Calculated properties

r²SCAN+rVV10 gives Ac2GeI2 in R-3m a net spin moment of 0.00 μ_B/atom.
r²SCAN+U+rVV10 predicts that orthorhombic Cr2VO3(OH)3 in Pmn21, No. 31 has a calculated minimum direct energy gap of 1.44 eV.